DFT results

r2SCAN gives Ba2AgGa7 (112) (P-4m2) a surface energy of 0.74 J/m2.